Computed values

Compound, System, Functional, Remark, "Log10 of the net rate per site in s⁻¹, ignoring competing reactions (150 °C)", "Log10 of the net rate per site in s⁻¹, ignoring competing reactions (250 °C)", "Log10 of the net rate per site in s⁻¹, ignoring competing reactions (350 °C)"
amorphous HfO2 with 6.7 OH per nm², "reaction [CH3S]* + HfCl4 → Cl* + [CH3S]HfCl3 at a full inhibitor layer of methanethiol (bound by MeSH + OH* → CH3S* + H2O; 3.3 per nm²), less one molecule per cell,, 1.19 nm² cell, gas at 10 Pa", transition-state theory on ωB97M-V//r2SCAN+rVV10, "not checked against measurements; from a constrained structure, not a true saddle; in the adsorbed product the ligand only bridges to the surface; one patch of a glass that a learned potential made; the true top may be higher; with estimated vibrations", -1.3, 1.6, 3.9
bare W(110), "reaction Si(OH)(OtBu)3 → Si(OH)(OtBu)2* + OtBu* (Si(OH)(OtBu)3 = tris(tert-butoxy)(hydroxy)silane) at a full inhibitor layer of aniline (bound by aniline → C6H6N* + ½ H2; 2.7 per nm²), 1.48 nm² cell, gas at 10 Pa", transition-state theory on r2SCAN+rVV10, "not checked against measurements; from a constrained structure, not a true saddle; the final products' energy is unknown; with estimated vibrations", -66.3, -54.5, -46.4
amorphous SiO2 surface with an OH density of 4.1 nm⁻², "reaction RuCpEt(CO)2 → Ru(C5H5)Et(CO)* + CO (RuCpEt(CO)2 = dicarbonyl(cyclopentadienyl)(ethyl)ruthenium) at a full inhibitor layer of acetic acid (bound by AcOH + OH* → C2H3O2* + H2O; 3.4 per nm²), less one molecule per cell,, supercell area 1.45 nm², p_gas = 10 Pa", transition-state theory on ωB97M-V//r2SCAN+rVV10, not checked against measurements; an unconfirmed saddle; one patch of a glass that a learned potential made; the separated products may be too high; the slab has a lower form; with estimated vibrations, -16.5, -13.5, -11.5